Calculated properties

a single Mo adatom on W(110) with In in a quarter of its top layer was studied in transition-state theory on PBEsol with r²SCAN+rVV10's prefactor (remark: not checked against measurements; the added element's arrangement is assumed), where its rate per path of hopping in the easiest direction (25 °C) equals 1.1e-25 s⁻¹, its rate per path of hopping in the easiest direction (100 °C) equals 4.8e-18 s⁻¹, its rate per path of hopping in the easiest direction (250 °C) equals 2.5e-09 s⁻¹ and its rate per path of hopping in the easiest direction (400 °C) equals 0.00017 s⁻¹.
Within transition-state theory on r²SCAN+rVV10 with rev-vdW-DF2's prefactor, an isolated Ni adatom on clean Ta-terminated θ-TaN(0001) (remark: this method missed its lab check on barriers; the program warned about an electronic state; the slab's magnetism may be an artefact) is found to have a rate per path of hopping in the easiest direction (25 °C) of 7e+07 s⁻¹, a rate per path of hopping in the easiest direction (100 °C) of 5.9e+08 s⁻¹, a rate per path of hopping in the easiest direction (250 °C) of 6.8e+09 s⁻¹ and a rate per path of hopping in the easiest direction (400 °C) of 2.6e+10 s⁻¹.
a single Zn adatom on Si(111), with one H on each top Si atom was studied in transition-state theory on rev-vdW-DF2 (remark: the same calculation in r2SCAN+rVV10 missed its lab check on barriers; the prefactor is assumed, and may be tenfold off; only a scale, as the barrier is under 3 kT), where its rate per path of hopping in the easiest direction (25 °C) equals 4.9e+12 s⁻¹, its rate per path of hopping in the easiest direction (100 °C) equals 6.5e+12 s⁻¹, its rate per path of hopping in the easiest direction (250 °C) equals 9.5e+12 s⁻¹ and its rate per path of hopping in the easiest direction (400 °C) equals 1.3e+13 s⁻¹.
Within transition-state theory on r²SCAN+rVV10, a Ru self-adatom on Ru(0001) in the presence of 0.25 ML S (remark: not checked against measurements; functionals disagree on its spin; the added element's arrangement is assumed) is found to have a rate per path of hopping in the easiest direction (25 °C) of 97 s⁻¹, a rate per path of hopping in the easiest direction (100 °C) of 12000 s⁻¹, a rate per path of hopping in the easiest direction (250 °C) of 3.1e+06 s⁻¹ and a rate per path of hopping in the easiest direction (400 °C) of 6.7e+07 s⁻¹.
Within transition-state theory on RPBE with r²SCAN+rVV10's prefactor, a single Mo atom adsorbed on Nb(110) (remark: the same calculation in r2SCAN+rVV10 missed its lab check on barriers) is found to have a rate per path of hopping in the easiest direction (25 °C) of 320000 s⁻¹, a rate per path of hopping in the easiest direction (100 °C) of 7.3e+06 s⁻¹, a rate per path of hopping in the easiest direction (250 °C) of 2.6e+08 s⁻¹ and a rate per path of hopping in the easiest direction (400 °C) of 1.9e+09 s⁻¹.
a single P atom adsorbed on Ir(111) was studied in transition-state theory on r²SCAN+rVV10 (remark: this method missed its lab check on barriers), where its rate per path of hopping in the easiest direction (25 °C) equals 2600 s⁻¹, its rate per path of hopping in the easiest direction (100 °C) equals 190000 s⁻¹, its rate per path of hopping in the easiest direction (250 °C) equals 2.7e+07 s⁻¹ and its rate per path of hopping in the easiest direction (400 °C) equals 4.1e+08 s⁻¹.
Within transition-state theory on RPBE with r²SCAN+rVV10's prefactor, an isolated W adatom on Mo(110) with 25% Ni in the top layer (remark: not checked against measurements; the added element's arrangement is assumed) is found to have a rate per path of hopping in the easiest direction (25 °C) of 3.6e-07 s⁻¹, a rate per path of hopping in the easiest direction (100 °C) of 0.0022 s⁻¹, a rate per path of hopping in the easiest direction (250 °C) of 46 s⁻¹ and a rate per path of hopping in the easiest direction (400 °C) of 11000 s⁻¹.
a single Ru adatom on S-covered Co(0001) (θ_S = 0.25 ML) was studied in transition-state theory on r²SCAN+rVV10 with RPBE's prefactor (remark: not checked against measurements; the added element's arrangement is assumed), where its rate per path of hopping in the easiest direction (25 °C) equals 6.5 s⁻¹, its rate per path of hopping in the easiest direction (100 °C) equals 1600 s⁻¹, its rate per path of hopping in the easiest direction (250 °C) equals 820000 s⁻¹ and its rate per path of hopping in the easiest direction (400 °C) equals 2.6e+07 s⁻¹.
a single Rh adatom on one layer of pseudomorphic Ru on Rh(111) was studied in transition-state theory on RPBE with PBEsol's prefactor (remark: not checked against measurements; the added element's arrangement is assumed), where its rate per path of hopping in the easiest direction (25 °C) equals 3.1e+06 s⁻¹, its rate per path of hopping in the easiest direction (100 °C) equals 4.9e+07 s⁻¹, its rate per path of hopping in the easiest direction (250 °C) equals 1.2e+09 s⁻¹ and its rate per path of hopping in the easiest direction (400 °C) equals 6.6e+09 s⁻¹.
Within transition-state theory on r²SCAN+rVV10, an isolated Mo adatom on Ta(110) with 25% In in the top layer (remark: not checked against measurements; the added element's arrangement is assumed) is found to have a rate per path of hopping in the easiest direction (25 °C) of 3.9e-11 s⁻¹, a rate per path of hopping in the easiest direction (100 °C) of 1.9e-06 s⁻¹, a rate per path of hopping in the easiest direction (250 °C) of 0.42 s⁻¹ and a rate per path of hopping in the easiest direction (400 °C) of 380 s⁻¹.
a single V adatom on monolayer MoS2 was studied in transition-state theory on rev-vdW-DF2 with r²SCAN+rVV10's prefactor (remark: the same calculation in r2SCAN+rVV10 missed its lab check on barriers), where its rate per path of hopping in the easiest direction (25 °C) equals 8.5 s⁻¹, its rate per path of hopping in the easiest direction (100 °C) equals 2200 s⁻¹, its rate per path of hopping in the easiest direction (250 °C) equals 1.2e+06 s⁻¹ and its rate per path of hopping in the easiest direction (400 °C) equals 4e+07 s⁻¹.
Within transition-state theory on RPBE with r²SCAN+rVV10's prefactor, a single Ru adatom on Cu(100) with Mg in a quarter of its top layer (remark: not checked against measurements; the adatom is metastable, as it's lower once it enters or rearranges the surface; the added element's arrangement is assumed) is found to have a rate per path of hopping in the easiest direction (25 °C) of 0.43 s⁻¹, a rate per path of hopping in the easiest direction (100 °C) of 180 s⁻¹, a rate per path of hopping in the easiest direction (250 °C) of 170000 s⁻¹ and a rate per path of hopping in the easiest direction (400 °C) of 7.9e+06 s⁻¹.
a single Pd atom adsorbed on Pt(110) was studied in transition-state theory on RPBE with PBEsol's prefactor (remark: the same calculation in r2SCAN+rVV10 missed its lab check on barriers), where its rate per path of hopping in the easiest direction (25 °C) equals 56 s⁻¹, its rate per path of hopping in the easiest direction (100 °C) equals 7700 s⁻¹, its rate per path of hopping in the easiest direction (250 °C) equals 2.1e+06 s⁻¹ and its rate per path of hopping in the easiest direction (400 °C) equals 4.8e+07 s⁻¹.
Within transition-state theory on r²SCAN+rVV10 with RPBE's prefactor, a single Rh adatom on Ni(111) (remark: this method missed its lab check on barriers; only a scale, as the barrier is under 3 kT) is found to have a rate per path of hopping in the easiest direction (25 °C) of 2.6e+11 s⁻¹, a rate per path of hopping in the easiest direction (100 °C) of 3.9e+11 s⁻¹, a rate per path of hopping in the easiest direction (250 °C) of 6.1e+11 s⁻¹ and a rate per path of hopping in the easiest direction (400 °C) of 7.8e+11 s⁻¹.
a single F adatom on bare α-Al2O3(0001) was studied in transition-state theory on HSE06//r²SCAN+rVV10 with r²SCAN+rVV10's prefactor (remark: the same calculation in r2SCAN+rVV10 missed its lab check on barriers), where its rate per path of hopping in the easiest direction (25 °C) equals 3.1e-22 s⁻¹, its rate per path of hopping in the easiest direction (100 °C) equals 2.6e-15 s⁻¹, its rate per path of hopping in the easiest direction (250 °C) equals 2e-07 s⁻¹ and its rate per path of hopping in the easiest direction (400 °C) equals 0.0049 s⁻¹.
an isolated Cl adatom on clean β-Mo2N(001) was studied in transition-state theory on RPBE with rev-vdW-DF2's prefactor (remark: the same calculation in r2SCAN+rVV10 missed its lab check on barriers; only a scale, as the barrier is under 3 kT), where its rate per path of hopping in the easiest direction (100 °C) equals 1.6e+11 s⁻¹, its rate per path of hopping in the easiest direction (250 °C) equals 3.2e+11 s⁻¹ and its rate per path of hopping in the easiest direction (400 °C) equals 4.7e+11 s⁻¹.